Simulation summary

r²SCAN run on ScMnP [P-62m] finished: quadrupole coupling size (Mn) = 13.7 MHz, highest NQR line (Mn) = 4.11 MHz
r²SCAN run on triclinic Tl2FePuO8 [P-1] finished: hole mass (at 19° from the normal to the ab plane) = 1.9 m_e, hole mass (at 12° from the normal to the ac plane) = 12 m_e, hole mass (at 20° from a) = 14 m_e
r²SCAN run on rhombohedral HfCu8Au3 [R3m] finished: states at the Fermi level = 0.33 per eV per atom
r2SCAN+U+rVV10 run on monoclinic Cd5MnBr12 [C2/m] finished: mean Bader charge (Cd) = 1.08 e, mean Bader charge (Mn) = 1.36 e, mean Bader charge (Br) = -0.56 e
r²SCAN run on Ca2Mg5Ag5 [Pmmm] finished: electrons per atom (filled shells, Ag 4d) = 9.9, band centre from the Fermi level (filled shells, Ag 4d) = -5.15 eV
r²SCAN run on rhombohedral CuIn2SbO6 [R3] finished: plasma frequency = 0.61 eV, rms Fermi velocity = 1.27 ×10⁵ m/s, resistivity times mean free path = 280 ×10⁻¹⁶ Ω m², lowest plasma frequency = 0.53 eV, highest plasma frequency = 0.65 eV, resistivity times mean free path along best axis = 224 ×10⁻¹⁶ Ω m²
r2SCAN shifted to the HSE06 gap run on trigonal Ga4Al2O9 [P-3c1] finished: refractive index at long wavelengths = 1.85, electronic permittivity = 3.41, refractive index at 589 nm = 1.87, birefringence at long wavelengths = 0.024, birefringence at 589 nm = 0.025, Abbe number = 61
r2SCAN+U run on high-pressure vanadyl pyrophosphate finished: net moment = 0.0 μB/atom
r2SCAN+rVV10 run on trigonal LiPuSnCl6 [P-31c] finished: distance to the next valence band of its spin = 0.00 eV, distance to the valence top of the other spin = 0.96 eV
r²SCAN run on tetragonal KInCl2F2 [P4/mmm] finished: mean Bader basin volume (K) = 22.8 Å³, mean Bader basin volume (In) = 11.8 Å³, mean Bader basin volume (Cl) = 34.3 Å³, mean Bader basin volume (F) = 16.6 Å³
r²SCAN run on tetragonal ScRh2Sn [P4/mmm] finished: plasma frequency = 4.32 eV, rms Fermi velocity = 5.18 ×10⁵ m/s, resistivity times mean free path = 14.8 ×10⁻¹⁶ Ω m², lowest plasma frequency = 2.99 eV, highest plasma frequency = 6.17 eV, resistivity times mean free path along best axis = 7.98 ×10⁻¹⁶ Ω m²
r2SCAN+rVV10 run on Ba2SrBi2 [Cmc21] finished: electrons per atom (filled shells, Ba 5p) = 6.0, band centre from the valence band top (filled shells, Ba 5p) = -13.68 eV, electrons per atom (filled shells, Bi 6s) = 1.8, band centre from the valence band top (filled shells, Bi 6s) = -9.43 eV, electrons per atom (filled shells, Bi 6p) = 4.9, band centre from the valence band top (filled shells, Bi 6p) = -0.87 eV